[revTPSS] SnNiCu₂O₄ [P2/m]: largest spin moment on one atom = 1.577 μB
[rev-vdW-DF2] YSi2, (110) film, about 8 Å thick, with La for the outermost Y: work function = 3.60 eV
[HSE] ZnCaSi [P6₃/mmc], neutral missing Si atom, 54-atom supercell, elemental reference states (remark: doubtful: it includes the strain energy of another functional's geometry): formation energy = 2.46 eV
[r²SCAN] Co3Pd [P4/mmm], neutral B interstitial, 32-atom cell, Pd-rich: formation energy = 0.65 eV
[r²SCAN] Zn₂As₂O₇ [P1̄]: hole mass (harmonic mean over directions) = 2.126 m_e
[r²SCAN] CaSc4Zn5 [P4/mmm], (110) surface, 9.5 Å film: surface energy = 1.24 J/m2
[r2SCAN+SOC] Zn₂AuTi [F4̄3m], (110) slab, 8.8 Å thick film (remark: doubtful: it includes the strain energy of another functional's geometry): surface energy = 1.33 J/m2
[GGA-PBEsol] MgCd3Cu6Si2 [P3m1]: theoretical band gap = 0.00 eV
[r²SCAN] ZnCdMg₂S₄ [Cm]: theoretical smallest direct gap = 2.698 eV
[r²SCAN] InCd₃Ga₂Zr₁₀ [Fmm2]: mean distance from In to its 10 nearest neighbours = 3.078 Å
[rev-vdW-DF2] Ga₃InTe₂S₂ [Pm]: formation energy = -0.41 eV/atom
[r²SCAN] half-Heusler MgCuSb [F-43m], (110) surface, 8.7 Å film (remark: doubtful): work function = 3.79 eV
[vdW-DF-cx] Ga₂AlZn₃Au₃Ti₃ [P1̄]: density of states within about 0.4 eV of the Fermi level = 0.607 states/eV per atom
[PET-OMAD-S (machine-learned potential)] Ca₃PClIBr [Pmmm]: shear modulus (Hill average) = 24.45 GPa, Young's modulus (Hill average) = 60.31 GPa, highest zone-centre vibration of the computed cell = 259.5 cm⁻¹, Poisson's ratio (Hill average) = 0.233, longitudinal speed of sound in a polycrystal = 4.644 km/s, transverse speed of sound in a polycrystal = 2.740 km/s
[MS1] ZnCdSSe [Pmn2₁], (110) slab, 14.0 Å thick film: ionization energy = 5.92 eV
[r2SCAN-L] Sc2Hf2Co3 [R-3m], Zr substituting for Sc, 1 in 8: density of states within about 0.4 eV of the Fermi level = 0.622 states/eV per atom